DFT results

Within r2SCAN+rVV10, SbTeS (P-1) is found to have a density of 5.32 g/cm³, an energy above competing phases of 30 meV/atom and a cohesive energy of 2.98 eV/atom.
Within r2SCAN, a neutral Cd vacancy defect (VCd) in orthorhombic BeCd2HgO4 (Pmn21) (Cd-rich) is found to have a formation energy of 4.53 eV.
orthorhombic LaO (Cmcm) was studied in r2SCAN+rVV10, where its net magnetic moment equals 0.00 μB/atom.
Sr2Ru2O7 (Cmc21) was studied in r2SCAN, where its formation energy equals -1.94 eV/atom.
orthorhombic AlLiCs2As2 (Ibam) was studied in G0W0 from r2SCAN, where its calculated band gap by G0W0 equals 2.62 eV.
a (1 0 -1)-oriented monoclinic AlY4Te3 surface (P2/c) was studied in r2SCAN (remark: on (10−1), N next to Y, H to Al and Y), where its barrier to splitting adsorbed NH3 in r2SCAN equals 0.94 eV, its transition-state energy for splitting NH3 in r2SCAN equals -0.15 eV and its energy of NH3's fragments side by side in r2SCAN equals -1.28 eV.
rhombohedral CuGdO3 (R-3c) was studied in r2SCAN, where its density equals 8.24 g/cm³, its energy above competing phases equals 44 meV/atom and its cohesive energy equals 5.49 eV/atom.
Within r2SCAN, monoclinic Cu15Se8 (P21) is found to have a density of 6.79 g/cm³, an energy above competing phases of 72 meV/atom, a cohesive energy of 3.51 eV/atom and a states at Fermi level of 0.38 per eV per atom.
Hf9V11Si10 (P4) was studied in r2SCAN, where its density equals 8.70 g/cm³, its energy above competing phases equals 21 meV/atom and its cohesive energy equals 5.92 eV/atom.
tetragonal SnHg2S4 (I-4) was studied in HSE06, where its calculated band gap equals 1.65 eV.
hexagonal PdSrAs (P63/mmc) was studied in r2SCAN+rVV10, where its net magnetic moment equals 0.00 μB/atom.
Within r2SCAN, a (1 0 1)-oriented monoclinic Ta2HfZnO8 surface (P2) (remark: a learned potential puts a cut that couldn't be used 0.22 J/m² lower) is found to have a semilocal electron affinity of 3.38 eV and a semilocal ionisation energy of 7.72 eV.